{"formula": "Al₂O₃", "sg": "R3̄c", "case": "corundum prototype, [101̄1̄] tensile test, uniaxial stress state", "xc": "r²SCAN", "true axial stress σt under 11.2% tensile strain [GPa]": 20.2, "true axial stress σt under 12.5% tensile strain [GPa]": 19.7}
{"formula": "Al", "sg": "Fm3̄m", "case": "[111] tensile test at a constant confining pressure of 4 GPa, other stresses relaxed, stress and strain measured from the hydrostatically compressed state", "xc": "GGA-PBEsol", "remark": "past the first instability in r2SCAN", "true axial stress σt under 17.5% tensile strain [GPa]": 13.2, "true axial stress σt under 20% tensile strain [GPa]": 14.1, "true axial stress σt under 22.5% tensile strain [GPa]": 14.7, "true axial stress σt under 25% tensile strain [GPa]": 15.1, "true axial stress σt under 27.5% tensile strain [GPa]": 15.5, "true axial stress σt under 30% tensile strain [GPa]": 15.7}
{"formula": "Ge", "sg": "Fd3̄m", "case": "stretched along [100], otherwise unconstrained", "xc": "r²SCAN", "true axial stress σt under 30% tensile strain [GPa]": 17.4}
{"formula": "AlN", "sg": "P6₃mc", "case": "WZ, [21̄1̄3] tension, other σij = 0", "xc": "r²SCAN", "true axial stress σt under 1% tensile strain [GPa]": 3.18, "true axial stress σt under 2.5% tensile strain [GPa]": 7.82, "true axial stress σt under 5% tensile strain [GPa]": 15.2, "true axial stress σt under 7.5% tensile strain [GPa]": 22.0, "true axial stress σt under 10% tensile strain [GPa]": 28.2, "true axial stress σt under 12.5% tensile strain [GPa]": 33.6}
{"formula": "Ta", "sg": "Im3̄m", "case": "stretched along [100] with all other stress components relaxed to a constant 2 GPa hydrostatic tension, stress and strain in excess of their hydrostatic values", "xc": "RPBE", "true axial stress σt under 1% tensile strain [GPa]": 1.20, "true axial stress σt under 2.5% tensile strain [GPa]": 3.03, "true axial stress σt under 5% tensile strain [GPa]": 5.86, "true axial stress σt under 7.5% tensile strain [GPa]": 7.92, "true axial stress σt under 10% tensile strain [GPa]": 9.66, "true axial stress σt under 12.5% tensile strain [GPa]": 11.1}
{"formula": "RuAl", "sg": "Pm-3m", "case": "in tension along [111], other stresses relaxed", "xc": "RPBE", "remark": "past the first instability in r2SCAN", "true axial stress σt under 15% tensile strain [GPa]": 20.8, "true axial stress σt under 17.5% tensile strain [GPa]": 21.0, "true axial stress σt under 20% tensile strain [GPa]": 20.6, "true axial stress σt under 22.5% tensile strain [GPa]": 20.6, "true axial stress σt under 25% tensile strain [GPa]": 20.7, "true axial stress σt under 27.5% tensile strain [GPa]": 20.7}
{"formula": "Rh", "sg": "Fm3̄m", "case": "under uniaxial strain perpendicular to (111), in-plane lattice parameters fixed", "xc": "GGA-PBEsol", "remark": "past the first instability in r2SCAN", "true axial stress σt under 12% tensile strain [GPa]": 39.8, "true axial stress σt under 15% tensile strain [GPa]": 42.8, "true axial stress σt under 18% tensile strain [GPa]": 44.3, "true axial stress σt under 21% tensile strain [GPa]": 44.6, "true axial stress σt under 24% tensile strain [GPa]": 44.1, "true axial stress σt under 27% tensile strain [GPa]": 42.8}
{"formula": "LiNbO₃", "sg": "R3c", "case": "LiNbO₃-type phase, stretched in the [21̄1̄0] direction under uniaxial stress conditions", "xc": "RPBE", "true axial stress σt under 5.9% tensile strain [GPa]": 4.94, "true axial stress σt under 6.2% tensile strain [GPa]": 4.96, "true axial stress σt under 6.9% tensile strain [GPa]": 4.77, "true axial stress σt under 7.5% tensile strain [GPa]": 4.57}
{"formula": "GaAs", "sg": "F4̄3m", "case": "[100] tensile test at a constant confining pressure of 4 GPa, other stresses relaxed, stress and strain measured from the hydrostatically compressed state", "xc": "r²SCAN", "true axial stress σt under 15% tensile strain [GPa]": 15.3, "true axial stress σt under 17.5% tensile strain [GPa]": 17.7, "true axial stress σt under 20% tensile strain [GPa]": 19.8, "true axial stress σt under 22.5% tensile strain [GPa]": 21.4, "true axial stress σt under 25% tensile strain [GPa]": 22.6, "true axial stress σt under 27.5% tensile strain [GPa]": 23.5}
{"formula": "C", "sg": "Fd3̄m", "case": "stretched along [211], otherwise unconstrained", "xc": "r²SCAN", "true axial stress σt under 1% tensile strain [GPa]": 11.6, "true axial stress σt under 2.5% tensile strain [GPa]": 27.8, "true axial stress σt under 5% tensile strain [GPa]": 51.4, "true axial stress σt under 7.5% tensile strain [GPa]": 70.5, "true axial stress σt under 10% tensile strain [GPa]": 84.7, "true axial stress σt under 12.5% tensile strain [GPa]": 92.7}
{"formula": "BN", "sg": "F-43m", "case": "in tension along [110], other stresses relaxed", "xc": "RPBE", "remark": "past the first instability in r2SCAN", "true axial stress σt under 15% tensile strain [GPa]": 74.4, "true axial stress σt under 17.5% tensile strain [GPa]": 78.3, "true axial stress σt under 20% tensile strain [GPa]": 80.1, "true axial stress σt under 22.5% tensile strain [GPa]": 80.0, "true axial stress σt under 25% tensile strain [GPa]": 78.4}
{"formula": "SiO2", "sg": "P3121", "case": "α-quartz structure, in tension along [2-1-10], other stresses relaxed", "xc": "GGA-PBEsol", "true axial stress σt under 1% tensile strain [GPa]": 0.70, "true axial stress σt under 2.5% tensile strain [GPa]": 1.73, "true axial stress σt under 5% tensile strain [GPa]": 3.86, "true axial stress σt under 7.5% tensile strain [GPa]": 6.62, "true axial stress σt under 10% tensile strain [GPa]": 9.88, "true axial stress σt under 12.5% tensile strain [GPa]": 13.4}
{"formula": "Si", "sg": "Fd3̄m", "case": "ordered alloy with Ti substituting for 1 of 16 Si atoms, electrically neutral F4̄3m cell of Si₁₅Ti, tensile test along [111], fully relaxed apart from the imposed strain", "xc": "r²SCAN", "true axial stress σt under 1% tensile strain [GPa]": 1.39, "true axial stress σt under 2.5% tensile strain [GPa]": 3.45, "true axial stress σt under 5% tensile strain [GPa]": 6.81, "true axial stress σt under 7.5% tensile strain [GPa]": 9.94, "true axial stress σt under 10% tensile strain [GPa]": 12.8, "true axial stress σt under 12.5% tensile strain [GPa]": 15.2}
{"formula": "CoSi₂", "sg": "Fm3̄m", "case": "fluorite phase, relaxed tensile test along [100], constant confining pressure of 8 GPa, σ and ε referenced to the hydrostatically compressed crystal", "xc": "r²SCAN", "remark": "run without spin, though a magnetic state lies lower at the highest stress; past the first instability in r2SCAN", "true axial stress σt under 30% tensile strain [GPa]": 34.8, "true axial stress σt under 32.5% tensile strain [GPa]": 37.6, "true axial stress σt under 35% tensile strain [GPa]": 40.1, "true axial stress σt under 37.5% tensile strain [GPa]": 42.3, "true axial stress σt under 40% tensile strain [GPa]": 44.2, "true axial stress σt under 42.5% tensile strain [GPa]": 45.9}
{"formula": "TaN", "sg": "P6̄m2", "case": "WC-type phase, stretched in the [0001] direction under uniaxial stress conditions", "xc": "RPBE", "true axial stress σt under 15% tensile strain [GPa]": 77.4}
{"formula": "MoSi₂", "sg": "I4/mmm", "case": "C11b structure, [100] tension at a constant hydrostatic pressure of 4 GPa, other stress components relaxed, stress and strain relative to the hydrostatic state", "xc": "r²SCAN", "remark": "past the first instability in r2SCAN", "true axial stress σt under 15% tensile strain [GPa]": 41.4, "true axial stress σt under 16.2% tensile strain [GPa]": 42.5, "true axial stress σt under 17.5% tensile strain [GPa]": 41.3, "true axial stress σt under 20% tensile strain [GPa]": 34.1}